| Crystal | Symmetry | Case | Theory | Remark | net magnetic moment μ [μ_B/atom] | expt. |
|---|---|---|---|---|---|---|
| terbium ruthenium boride (TbRu₂B₂) | I4/mmm | - | HSEsol | - | 1.22 | - |
| Fe₃Rh intermetallic | Pm3̄m | - | rSCAN | not the ground state | 2.46 | Fe0.75Rh0.25 (alloy): saturation moment per atom 2.39 μB (0 K) |
| Fr2MoCuI6 | Fm-3m | at 1.5 GPa | r²SCAN+rVV10 | not the ground state | 0.30 | - |
| Ag2CrO2 | P-3m1 | - | HSE | - | 0.60 | - |
| Fe₂Co₂Al intermetallic | R3̄m | - | DFT-LDA | - | 1.50 | - |
| Pt₂FePd₅ intermetallic | I4/mmm | - | GGA-PBEsol | - | 0.63 | - |
| chromium tin sulfide (CrSnS₂) | R3̄m | - | GGA-PBEsol | not the ground state | 0.71 | - |
| Gd₄O₄SeS | C2/m | - | PBEsol+U | - | 2.80 | - |
| neodymium cobalt silicide (NdCoSi₃) | I4mm | - | PBEsol+U | - | 0.62 | - |
| TiV₂Mn₃ intermetallic | P4/mmm | in the TiNb₂Mn₃ lattice | r²SCAN | doubtful | 0.32 | - |
| AuNi3 | Pm-3m | - | r²SCAN+rVV10 | - | 0.51 | Ni0.75Au0.25 (alloy, Fm-3m): saturation moment per atom 0.32 μB (quenched solid solution, from saturation magnetisation extrapolated to 0 K) |
| GdPt₅Al₂ intermetallic | I4/mmm | - | optB86b-vdW+U | - | 0.88 | - |
| Mg3Mn3Se4Te2 | P3m1 | +3% biaxial strain in the (0001) plane, other dimensions held | v2-sregTM | not the ground state | 1.25 | - |
| calcium iridium platinum oxide (CaIrPtO₆) | P312 | - | PBEsol+SOC | - | 0.24 | - |
| ZrFe4Pd | F-43m | - | vdW-DF-cx | - | 1.43 | - |
| TiCuZn intermetallic | P4mm | in the TiRhZn lattice | r²SCAN+rVV10 | - | 0.29 | - |